formula & system & functional & remark & result \\
\hline
amorphous phase of In-Ga-Zn-O with 3:2:1 cation stoichiometry & In atom (bonded to 5 O at 2.11 to 2.21 Å), melt-quench model no. 6, without defects & r²SCAN with semicore states & such values missed their lab check, which had only other elements; a learned potential made the glass; the sign means little, as η is near 1 & indium-115 quadrupolar coupling C_Q 171 MHz \\
amorphous In-Ga-Zn oxide (In:Ga:Zn = 2:1:1) & In atom (bonded to 5 O; to 4 O without the defect; 3.99 Å from the defect) at an O vacancy with one H 2.6 Å away (charge -1; as H on metal; the missing O was bonded to 2 In and 2 Zn; the metals nearest to the vacant site are Zn at 1.6 Å, In at 1.9 Å, In at 2.1 Å, Zn at 2.5 Å and Zn at 3.5 Å) & DFT-r2SCAN & such values missed their lab check, which had only other elements; a learned potential made the glass; metals trap two of the electrons, and in HSE06 such forms are almost never as stable as charge +1 & indium-115 quadrupolar coupling C_Q 240 MHz; quadrupolar asymmetry parameter η$_Q$ 0.61 \\
amorphous phase of In-Ga-Zn-O with 5:1:3 cation stoichiometry & In atom (with a share of the trapped electrons; neighbours O at 2.16, 2.24, 2.28, 2.31 and 2.34 Å; nearest metal In at 3.15 Å; 1.87 Å from the defect) at an O vacancy (charge 0; the missing O was bonded to 4 In; nearest metals In at 1.8 Å, In at 1.9 Å, In at 1.9 Å, In at 3.6 Å and In at 3.7 Å) & LAK on r²SCAN geometries & such values missed their lab check, which had only other elements; a learned potential made the glass & indium-115 quadrupolar coupling C_Q 124 MHz; quadrupolar asymmetry parameter η$_Q$ 0.75 \\
amorphous InGaZnO4 of low density (5.24 g/cm³) & In atom (bonded to 4 O; to 5 O without the defect; 2.10 Å from the defect) at an O vacancy with one H 2.3 Å away (charge +1; as H on metal; the missing O was bonded to 1 In, 1 Ga and 1 Zn; the metals nearest to the vacant site are In at 2.1 Å, Zn at 2.4 Å, Ga at 3.3 Å, In at 3.5 Å and Zn at 3.7 Å) & DFT-r2SCAN & such values missed their lab check, which had only other elements; a learned potential made the glass; includes a lasting rearrangement of the glass & indium-115 quadrupolar coupling C_Q -256 MHz; quadrupolar asymmetry parameter η$_Q$ 0.59 \\
amorphous In-Ga mixed oxide with a molar In-to-Ga ratio of 2:1 & In atom (bonded to 6 O at 2.10 to 2.46 Å), melt-quench model no. 6, without defects & r²SCAN with semicore states & such values missed their lab check, which had only other elements; a learned potential made the glass & indium-115 quadrupolar coupling C_Q 276 MHz \\
amorphous phase of In-Ga-Zn-O with 2:3:1 cation stoichiometry & In atom (bonded to 5 O at 2.01 to 2.58 Å), melt-quench model no. 8, without defects & r²SCAN with semicore states & such values missed their lab check, which had only other elements; a learned potential made the glass & indium-115 quadrupolar coupling C_Q -299 MHz \\
amorphous In-Ga oxide (In:Ga = 3:1) & In atom (bonded to 6 O; 3.92 Å from the defect) at an O vacancy (charge +2; the missing O was bonded to 4 In; nearest metals In at 2.5 Å, In at 2.6 Å, In at 2.7 Å, In at 2.8 Å and Ga at 2.9 Å) & LAK on r²SCAN geometries & such values missed their lab check, which had only other elements; a learned potential made the glass & indium-115 quadrupolar coupling C_Q 157 MHz \\
amorphous phase of In-Ga-Zn-O with 4:1:1 cation stoichiometry & In atom (bonded to 5 O; 3.20 Å from the defect) at an O vacancy holding one H (charge +1; as H on metal; the missing O was bonded to 3 In; nearest metals In at 2.1 Å, In at 2.2 Å, In at 2.2 Å, In at 3.0 Å and In at 3.5 Å) & DFT-r2SCAN & such values missed their lab check, which had only other elements; a learned potential made the glass & indium-115 quadrupolar coupling C_Q 240 MHz; quadrupolar asymmetry parameter η$_Q$ 0.56 \\
amorphous phase of In-Ga-Zn-O with 3:1:1 cation stoichiometry & In atom (bonded to 6 O; 2.58 Å from the defect) at interstitial H (charge +1; as a hydroxyl; nearest metals In at 2.6 Å, In at 2.6 Å, In at 2.6 Å, Ga at 2.7 Å and In at 2.8 Å) & DFT-r2SCAN & such values missed their lab check, which had only other elements; a learned potential made the glass; includes a lasting rearrangement of the glass & indium-115 quadrupolar coupling C_Q 162 MHz; quadrupolar asymmetry parameter η$_Q$ 0.85 \\
amorphous In-Ga mixed oxide with a molar In-to-Ga ratio of 1:1 & In atom (bonded to 5 O at 2.07 to 2.18 Å), melt-quench model no. 7, without defects & LAK on r²SCAN geometries & such values missed their lab check, which had only other elements; a learned potential made the glass & indium-115 quadrupolar coupling C_Q 214 MHz \\
amorphous phase of In-Ga-Zn-O with 2:1:3 cation stoichiometry & In atom (bonded to 6 O; 3.65 Å from the defect) at an O vacancy holding one H (charge +1; as H on metal; the missing O was bonded to 4 In; nearest metals In at 2.1 Å, In at 2.2 Å, In at 2.4 Å, In at 2.7 Å and Zn at 3.0 Å) & LAK on r²SCAN geometries & such values missed their lab check, which had only other elements; a learned potential made the glass & indium-115 quadrupolar coupling C_Q 231 MHz \\
amorphous In2O3 & In atom (bonded to 5 O and 1 H; to 6 O without the defect; 2.20 Å from the defect) at an O vacancy holding one H (charge +1; as H on metal; the missing O was bonded to 4 In; nearest metals In at 2.0 Å, In at 2.1 Å, In at 2.2 Å, In at 2.9 Å and In at 3.5 Å) & DFT-r2SCAN & such values missed their lab check, which had only other elements; a learned potential made the glass & indium-115 quadrupolar coupling C_Q -216 MHz; quadrupolar asymmetry parameter η$_Q$ 0.53 \\
amorphous In-Ga-Zn oxide (In:Ga:Zn = 1:3:6) & In atom (bonded to 5 O; 3.56 Å from the defect) at interstitial H (charge +1; as a hydroxyl; nearest metals Zn at 2.5 Å, Zn at 2.5 Å, Zn at 2.6 Å, Ga at 3.1 Å and In at 3.6 Å) & HSE06 on r²SCAN geometries & such values missed their lab check, which had only other elements; a learned potential made the glass; includes a lasting rearrangement of the glass & indium-115 quadrupolar coupling C_Q 151 MHz \\
amorphous In-Zn mixed oxide with a molar In-to-Zn ratio of 2:1 & In atom (bonded to 6 O; 3.47 Å from the defect) at interstitial H (charge -1; as a hydroxyl; nearest metals Zn at 2.3 Å, In at 2.5 Å, In at 2.7 Å, In at 2.8 Å and In at 2.9 Å) & LAK on r²SCAN geometries & such values missed their lab check, which had only other elements; a learned potential made the glass; it may ionize in a larger cell; metals trap two of the electrons, and in HSE06 such forms are almost never as stable as charge +1 & indium-115 quadrupolar coupling C_Q 187 MHz \\
amorphous In-Ga mixed oxide with a molar In-to-Ga ratio of 1:2 & In atom (bonded to 5 O at 2.03 to 2.23 Å), melt-quench model no. 7, without defects & r²SCAN with semicore states & such values missed their lab check, which had only other elements; a learned potential made the glass & indium-115 quadrupolar coupling C_Q -305 MHz \\
amorphous phase of In-Ga-Zn-O with 3:1:2 cation stoichiometry & In atom (bonded to 6 O; 3.78 Å from the defect) at an O vacancy holding one H (charge +1; as H on metal; the missing O was bonded to 1 In and 2 Zn; nearest metals Zn at 1.9 Å, Zn at 2.0 Å, In at 2.1 Å, In at 3.3 Å and Ga at 3.4 Å) & HSE06 on r²SCAN geometries & such values missed their lab check, which had only other elements; a learned potential made the glass & indium-115 quadrupolar coupling C_Q -269 MHz \\